Calculated properties

r²SCAN with HSE06 band edges + a polaron self-interaction correction gives In on Hf's site in monoclinic HfO2 (P21/c) (remark: a charge may not be stable; the host's gap may be too narrow; the carriers probably lie mostly on the host's atoms; this method missed its lab check) a trap level E$_t$ − E$_v$ (+/0) of 0.70 eV, a donor ionization energy (+/0) of 4.99 eV, an acceptor ionization energy (0/−) of 0.85 eV and a trap depth E$_c$ − E$_t$ (0/−) of 4.83 eV. LAK on r²SCAN geometries gives an O atom (bonded to 2 In, 1 Ga and 1 Zn; 4.00 Å from the defect) at an O vacancy holding two H (charge +2; as one H on metal and a hydroxyl; the missing O was bonded to 3 In; nearest metals In at 2.1 Å, In at 2.5 Å, Zn at 2.8 Å, In at 2.9 Å and Zn at 3.4 Å) in amorphous In-Ga-Zn oxide (In:Ga:Zn = 4:2:3) (remark: such values missed their lab check; a learned potential made the glass) a ¹⁷O quadrupole coupling constant (C_Q) of -2.61 MHz. ωB97M-V//ωB97X-D3(BJ) gives Ag(NH$_3$)⁺ formation from gas-phase AgCl(NH$_3$) (e⁻ + AgCl(NH$_3$) → Ag(NH$_3$)⁺ + Cl + 2e⁻) (remark: not checked against measurements) a 0 K thermochemical threshold energy of 9.94 eV. r2SCAN predicts that Zn/W co-doped zinc-blende AlN (25% Zn and 8.33% W, as fractions of cation sites) (fully relaxed, single Al$_{32}$Zn$_{12}$W$_4$N$_{48}$ SQS) (remark: not checked against measurements) has an energy difference from the wurtzite phase, E − E$_{wurtzite}$ of -32.4 meV per formula unit. r2SCAN predicts that V_O in a-In-Ga-Zn-O (In:Ga:Zn = 1:2:1) (structure 6, 171 atoms per cell) (remark: a learned potential made the glass; not checked against measurements) has a percolation barrier for migration, referenced to the deepest site, charge +2 of 1.31 eV. ωB97M(2)//PBE0-D3(BJ) gives the gas-phase reaction Zr(OMe)3(OEt) → ZrH(OMe)3 + MeCHO (remark: not checked against measurements) an enthalpy of reaction at 298 K of 228.2 kJ mol⁻¹. LAK on r²SCAN geometries gives an In atom (bonded to 5 O; to 6 O without the defect; 2.52 Å from the defect) at an O vacancy (charge 0; the missing O was bonded to 2 In, 1 Ga and 1 Zn; nearest metals In at 1.4 Å, Ga at 1.7 Å, Zn at 2.5 Å, In at 2.5 Å and In at 3.7 Å) in a-InGaZnO (In:Ga:Zn = 3:1:1) (remark: such values missed their lab check, which had only other elements; a learned potential made the glass) a QCC C_Q for In-115 of -99 MHz. PBE0-D3(BJ) predicts that the gas-phase reaction La(iPr)3 → La(iPr)2 + iPr has an initial-state La-C bond length for the ligand that is lost of 2.461 Å, a total Wiberg-Mayer bond order to the leaving ligand of 0.75, a relaxed force constant of the dissociating bond of 128 N/m, a net Bader charge on the leaving group in the reactant of -0.59 e and a D$_e$ to unrelaxed fragments of 282 kJ mol⁻¹.